Computed values

Calculations on orthorhombic CrNi5 (Cmmm) with r²SCAN+rVV10 yield a net moment of 0.77 μB per atom.
With HSE06, we obtain for Pb2FeNbO6 (Fm-3m) (+1.6% uniaxial strain along [110]) (remark: not the ground state) a net moment of 0.50 μB per atom.
Calculations on tetragonal MnPt7 (I4/mmm) with v2-sregTM yield a net moment of 0.63 μB per atom.
With HSE06, we obtain for orthorhombic UAg2 (Cmcm) a net moment of 1.21 μB per atom.
Calculations on orthorhombic SrCr2NiF8 (Cmmm) with PBEsol yield a net moment of 0.71 μB per atom.
With r²SCAN+rVV10, we obtain for alpha-NiMoO4 (+2.4% biaxial strain in the (001) plane, other dimensions held) a net moment of 0.33 μB per atom.
Calculations on monoclinic Cu2VSeO3 (Cm) with rev-vdW-DF2 yield a net moment of 0.12 μB per atom.
With HSE06, we obtain for tetragonal CrPt9Au2 (P4/mmm) a net moment of 0.46 μB per atom.
With r²SCAN, we obtain for monoclinic Cr3NiP4 (Cc) a net moment of 0.51 μB per atom.
With r²SCAN, we obtain for tetragonal CrMnPt6 (P4/mmm) (+2% biaxial strain in the (110) plane, other dimensions held) a net moment of 0.96 μB per atom.
Calculations on orthorhombic Fe3Co3Pt2 (Pmm2) with PBEsol yield a net moment of 1.76 μB per atom.
Calculations on triclinic MnNi4Au (P-1) with PBEsol (remark: not the ground state) yield a net moment of 0.00 μB per atom.
With r²SCAN, we obtain for monoclinic Y5Rh2O12 (C2/m) (at 16 GPa) a net moment of 0.16 μB per atom.
With optB88-vdW, we obtain for NpPt (Cmcm) (+2% biaxial strain in the (001) plane) a net moment of 1.94 μB per atom.
With LDA, we obtain for monoclinic LiVPO5 (C2/m) a net moment of 0.12 μB per atom.
Calculations on tetragonal SmSF (P4/nmm) (at 4 GPa) with mTASK yield a net moment of 1.67 μB per atom.